First-principles data

Formula, Space group, Method, Result
monoclinic cesium iodide (CsI₄), "P2₁/c, monoclinic", r2SCAN+rVV10, field gradient Vzz (Cs) -2.00 ×10²¹ V/m²; field gradient's asymmetry (Cs) 0.25; quadrupole coupling size (Cs) 0.166 MHz; highest NQR line (Cs) 0.035 MHz
Ho2NiAs2, P63/mmc, DFT-r2SCAN, colour CIELAB (L*) 70; colour CIELAB (a*) -1; colour CIELAB (b*) 3; colour CIELAB (C*) 3
Sc3Ru3GeP2, P-62m, DFT-r2SCAN, unscreened plasma energy of free electrons 3.88 eV; least unscreened plasma energy over polarisations 1.35 eV; lowest plasmon 20.73 eV; sunlight absorbed by an opaque piece 47 %; daylight through a 10 nm film 27 %; width of hyperbolic range 1.10 eV
monoclinic calcium magnesium silver antimonide (CaMgAg₂Sb₂), "Pm, monoclinic", DFT-r2SCAN, states at the Fermi level per eV per atom of its element (Ca 3d) 0.011; states at the Fermi level per eV per atom of its element (Ag 4d) 0.009; states at the Fermi level per eV per atom of its element (Sb 5s) 0.003; states at the Fermi level per eV per atom of its element (Sb 5p) 0.054
rhombohedral strontium bismuth bromide (Sr₂BiBr), "R-3m, rhombohedral", DFT-HSE06, calculated least direct gap 1.14 eV; calculated band gap with spin-orbit coupling 0.61 eV; calculated least direct gap with spin-orbit coupling 0.61 eV
orthorhombic rubidium copper germanide (Rb₃CuGe₄), "Pmmn, orthorhombic", DFT-r2SCAN, r2SCAN gap without the coupling 1.15 eV
hexagonal La₅PSi₃, "P6₃/mcm, hexagonal", DFT-r2SCAN, resistivity times mean free path along worst axis 794 ×10⁻¹⁶ Ω m²
GeRuTe, P21/c, DFT-r2SCAN, quadrupole coupling size (Ru) 140 MHz; highest NQR line (Ru) 37.4 MHz; field gradient Vzz (Te) 27.2 ×10²¹ V/m²; field gradient's asymmetry (Te) 0.34